Simulation summary

Ge(110), with one H on each top Ge atom, etch step (*Ge)(*GeH)2GeH + Br2(g) → (*Ge)(*GeH)GeHBr + *GeHBr (Br2 breaking the Ge-Ge chain bond), 1.36 nm² cell / r2SCAN+rVV10 / change in the cell's outward dipole (after the step, with any gaseous product gone, from the surface before the step): -0.31 e Å
amorphous SiO2 bearing 2.1 trimethylsiloxy groups and 2.1 OH groups per nm², etch step (*O)3Si(OSi(CH3)3) + HF(g) + NH3(g) → (*O)2SiF(OSi(CH3)3) + *OH + NH3(g) (HF breaking the Si-O back bond, with NH3 as the proton's relay), at the Si that starts bonded to O at 1.59, O at 1.61, O at 1.65 and O at 1.65 Å, whose 1.61 Å bond breaks, 1.45 nm² cell / r2SCAN+rVV10 (remark: one patch of a glass that a learned potential made; one site of one small amorphous model) / change in the cell's outward dipole (after the step, with any gaseous product gone, from the surface before the step): 0.10 e Å